Compound, Symmetry, System, Theory, Frequency of the lowest Γ-point optical mode (negative values denote imaginary frequencies) [cm-1]
HfVTi2S8, No. 156, in the HfZrTi2S8 lattice, r2SCAN+rVV10, -293.9